First-principles data

PBEsol predicts that Pb substituting for Sn in SrIrZnSn (R3m) (1 in 8) has a DOS near EF (about ±0.4 eV) of 0.460 states/eV per atom.
r2SCAN predicts that a neutral Sn vacancy (5-fold site) in GaPd4Sn3Y2 (P-4m2, no. 115) (30-atom simulation cell) has a DOS near EF (about ±0.4 eV) of 0.508 states/eV per atom.
WC gives Ta3V3RhNi (R3) a DOS near EF (about ±0.4 eV) of 1.023 states/eV per atom.
HSE06 predicts that a Zn-on-Ag substitution in Ag2Au10Ca (P-1, no. 2) (substituted fraction x = 1/4) has a DOS near EF (about ±0.4 eV) of 0.236 states/eV per atom.
HSE06 predicts that YCu11Zn (P-1) has a DOS near EF (about ±0.4 eV) of 0.284 states/eV per atom.
r2SCAN gives a Mn-on-Al substitution (next to 6 Al and 6 Ti) in HfGa2-type Al2Ti (6.25% Mn doping) a DOS near EF (about ±0.4 eV) of 0.463 states/eV per atom, a near-EF spin polarization of -5.05 %, a cell spin magnetic moment of 2.59 μ_B and a maximum spin magnetic moment on a single atom of 3.265 μ_B.
HSE06 predicts that a neutral Pd antisite on the Ca site in CaGePd2Si (P4/nmm, no. 129) (30-atom simulation cell) has a DOS near EF (about ±0.4 eV) of 0.351 states/eV per atom.
HSE06 gives a neutral Hf antisite on the Sc site in Hf5N8Sc3 (R-3m, no. 166) (32-atom simulation cell) a DOS near EF (about ±0.4 eV) of 0.227 states/eV per atom.
HSE06 gives CFe4Ga2Mn2 (P4/mmm, no. 123) a DOS near EF (about ±0.4 eV) of 0.257 states/eV per atom, a near-EF spin polarization of -30.44 %, a Voigt–Reuss–Hill shear modulus of 58.38 GPa, a Young's modulus E in the Hill approximation of 146.9 GPa, a C11 of 227.9 GPa and a C12 of 12.18 GPa.
r2SCAN predicts that a neutral Al vacancy in AlZn7 (C2/m, no. 12) (32-atom simulation cell) has a DOS near EF (about ±0.4 eV) of 0.299 states/eV per atom.
HSE06 gives a neutral Co vacancy in Co3GaMg2 (R-3m, no. 166) (24-atom simulation cell) a DOS near EF (about ±0.4 eV) of 0.244 states/eV per atom, a near-EF spin polarization of 8.80 %, a cell spin magnetic moment of 19.62 μ_B and a maximum spin magnetic moment on a single atom of 1.944 μ_B.
HSE06 predicts that LaAg9Zn3 (P-1) has a DOS near EF (about ±0.4 eV) of 0.340 states/eV per atom.